crystal, space group, method, shear modulus [GPa], Young's modulus [GPa]
V3B7, "P6/m, #175", r²SCAN, 244, 565
HfTaCAs, "P-6m2, #187", GGA-PBEsol, 139, 343